First-principles data

* monoclinic (P21/c) HfO2 with V on 3.12% of the cation sites and N on 1.56% of the anion sites, stress-free, one quasi-random Hf31VO63N cell: PBEsol (remark: not checked against measurements) one third of the trace of the optical dielectric tensor 5.08
* tetragonal (P42/nmc) phase of ZrO₂ doped with Ba on 3.12% of cation sites, with 1.56% of the O sites vacant for charge compensation, +2% biaxial strain relative to the polar phase's (111) plane, lowest-energy orientation for this phase, one Zr₃₁BaO₆₃ SQS cell: r2SCAN (remark: not checked against measurements; the tetragonal cell is distorted, and is tetragonal only on average) one third of the trace of the optical dielectric tensor 4.99